Within r2SCAN, Ba$_3$Ag$_2$Zn in P4/mmm, tetragonal is found to have a ΔH$_f$ of -0.20 eV/atom.

Ni$_9$Zn$_2$Al in P4/mmm, tetragonal was studied in r2SCAN, where its ΔH$_f$ equals -0.21 eV/atom.

V$_4$Rh$_3$Ir in Pmc2$_1$, orthorhombic was studied in r2SCAN, where its ΔH$_f$ equals -0.49 eV/atom.

Within r2SCAN, Ni2IrZn in Pmm2 is found to have a ΔH$_f$ of -0.10 eV/atom.

Within r2SCAN, LaScAu$_4$ in P4/mmm, tetragonal is found to have a ΔH$_f$ of -0.79 eV/atom.

Mg$_8$AgZn$_2$ in C2/m, monoclinic was studied in r2SCAN, where its ΔH$_f$ equals -0.06 eV/atom.

CoRh$_3$Pt$_{12}$ in P4/mmm, tetragonal was studied in r2SCAN, where its ΔH$_f$ equals -0.04 eV/atom.

Mg$_{30}$NiVO$_{32}$ in P4/mmm, tetragonal was studied in r2SCAN+U, where its ΔH$_f$ equals -2.96 eV/atom.

TiW in Pmma, orthorhombic was studied in r2SCAN, where its ΔH$_f$ equals 0.02 eV/atom.

Al₆Mn₆Y in Imm2 was studied in r2SCAN, where its ΔH$_f$ equals -0.31 eV/atom.

Within r2SCAN, La$_4$InSn$_3$ in Pmm2, orthorhombic is found to have a ΔH$_f$ of -0.87 eV/atom.

half-Heusler CoMnTe was studied in r2SCAN, where its ΔH$_f$ equals -0.15 eV/atom.

Within r2SCAN+U, NaPu2F9 in Cc is found to have a ΔH$_f$ of -3.78 eV/atom.

Within r2SCAN, ReIr$_2$ in Cmcm, orthorhombic is found to have a ΔH$_f$ of -0.25 eV/atom.

Ba$_2$CuUO$_6$ in I4/m, tetragonal was studied in r2SCAN+U, where its ΔH$_f$ equals -2.92 eV/atom.

Ag$_5$SbTe$_6$ in C2/m, monoclinic was studied in r2SCAN+rVV10, where its ΔH$_f$ equals -0.05 eV/atom.

Within r2SCAN, Nb3Mn4Al in P4/mmm is found to have a ΔH$_f$ of -0.04 eV/atom.

Dy$_5$Co$_2$B$_6$ in R-3m, rhombohedral was studied in r2SCAN, where its ΔH$_f$ equals -0.55 eV/atom.

B11 ZrAg in P4/nmm was studied in r2SCAN, where its ΔH$_f$ equals -0.08 eV/atom.

Within r2SCAN+U, iron(II) niobate (FeNb$_2$O$_6$) in P2$_1$/c, monoclinic is found to have a ΔH$_f$ of -2.67 eV/atom.

Within r2SCAN, Pd$_2$Cu$_3$Au$_3$ in Immm, orthorhombic is found to have a ΔH$_f$ of -0.09 eV/atom.

LiCeUSe$_4$ in Imma, orthorhombic was studied in r2SCAN+rVV10, where its ΔH$_f$ equals -1.69 eV/atom.

Within r2SCAN+rVV10, Tm$_2$CBrCl in P3m1, trigonal is found to have a ΔH$_f$ of -1.77 eV/atom.

Fr$_2$ZnBr$_4$ in P2$_1$/m, monoclinic was studied in r2SCAN+rVV10, where its ΔH$_f$ equals -1.64 eV/atom.